Q: What does DFT (r2SCAN) give for In3Rh2La3 (space group C2/m, No. 12)?
A: The width of hyperbolic range is 0.00 eV and the mean interband ε2 from 800 to 2500 nm is 36.

Task: estimate the DFT (r2SCAN) result for Ga3Gd5 (space group P4/ncc, No. 130).
Answer: width of hyperbolic range 0.00 eV and mean interband ε2 from 800 to 2500 nm 38

Q: What does r2SCAN+rVV10 give for YSr4Te5 (space group I4/m, No. 87)?
A: The width of hyperbolic range is 0.00 eV and the mean interband ε2 from 800 to 2500 nm is 1.1.

Q: What does DFT (r2SCAN) give for Cu6YLa5 (space group Immm, No. 71)?
A: The width of hyperbolic range is 0.00 eV and the mean interband ε2 from 800 to 2500 nm is 26.

Task: estimate the DFT (r2SCAN) result for LaCaSi4 (space group I-4m2, No. 119).
Answer: width of hyperbolic range 0.00 eV and mean interband ε2 from 800 to 2500 nm 30

Q: What does DFT (r2SCAN) give for Ir2AuIn4 (space group R-3m)?
A: The width of hyperbolic range is 0.00 eV and the mean interband ε2 from 800 to 2500 nm is 37.

Q: What does DFT (r2SCAN) give for AgPt4Ca5 (space group P4/mmm, No. 123)?
A: The width of hyperbolic range is 0.00 eV and the mean interband ε2 from 800 to 2500 nm is 39.

Task: estimate the DFT (r2SCAN) result for Cu4Sc2As5 (space group I4/mmm, No. 139).
Answer: width of hyperbolic range 0.00 eV and mean interband ε2 from 800 to 2500 nm 29

Q: What does DFT (r2SCAN) give for Zn4Mg5 (space group C2/m, No. 12)?
A: The width of hyperbolic range is 0.00 eV and the mean interband ε2 from 800 to 2500 nm is 55.

Task: estimate the DFT (r2SCAN) result for Pt2PdB (space group Pnma, No. 62).
Answer: width of hyperbolic range 0.00 eV and mean interband ε2 from 800 to 2500 nm 47

Q: What does DFT (r2SCAN) give for Sc4BBr3Cl2 (space group C2/m, No. 12)?
A: The width of hyperbolic range is 0.55 eV and the mean interband ε2 from 800 to 2500 nm is 1.4.

Q: What does DFT (r2SCAN) give for HfZr6Rh2 (space group C2/m)?
A: The width of hyperbolic range is 0.00 eV and the mean interband ε2 from 800 to 2500 nm is 52.

Task: estimate the DFT (r2SCAN) result for AuPdZr2 (space group P4/mmm, No. 123).
Answer: width of hyperbolic range 0.00 eV and mean interband ε2 from 800 to 2500 nm 35

Q: What does DFT (r2SCAN) give for Mg2Zn2In (space group Cmmm)?
A: The width of hyperbolic range is 0.00 eV and the mean interband ε2 from 800 to 2500 nm is 40.

Task: estimate the DFT (r2SCAN) result for Sc2YSe3 (space group Immm, No. 71).
Answer: width of hyperbolic range 0.00 eV and mean interband ε2 from 800 to 2500 nm 17

Q: What does DFT (r2SCAN) give for Zr4Hf2Sc (space group R-3m, No. 166)?
A: The width of hyperbolic range is 0.00 eV and the mean interband ε2 from 800 to 2500 nm is 44.

Q: What does DFT (r2SCAN) give for Sr3Ag7Zn2 (space group R-3m)?
A: The width of hyperbolic range is 0.00 eV and the mean interband ε2 from 800 to 2500 nm is 51.

Task: estimate the DFT (r2SCAN) result for Ga5Ag2Mg5 (space group C2/m, No. 12).
Answer: width of hyperbolic range 0.00 eV and mean interband ε2 from 800 to 2500 nm 47

Task: estimate the DFT (r2SCAN) result for InPdBa (space group Pbcm, No. 57).
Answer: width of hyperbolic range 0.00 eV and mean interband ε2 from 800 to 2500 nm 32

Task: estimate the DFT (r2SCAN) result for InMg2 (space group P-62m, No. 189).
Answer: width of hyperbolic range 0.00 eV and mean interband ε2 from 800 to 2500 nm 49

Task: estimate the DFT (r2SCAN) result for Al6Zn7 (space group R-3m, No. 166).
Answer: width of hyperbolic range 0.00 eV and mean interband ε2 from 800 to 2500 nm 121

Task: estimate the DFT (r2SCAN) result for Ag4Pd2La3 (space group C2/m, No. 12).
Answer: width of hyperbolic range 0.00 eV and mean interband ε2 from 800 to 2500 nm 35

Task: estimate the DFT (r2SCAN) result for Ba2Ag2In3 (space group C2/m).
Answer: width of hyperbolic range 0.00 eV and mean interband ε2 from 800 to 2500 nm 32

Task: estimate the DFT (r2SCAN) result for Ag2PdSr2 (space group C2/m, No. 12).
Answer: width of hyperbolic range 0.00 eV and mean interband ε2 from 800 to 2500 nm 25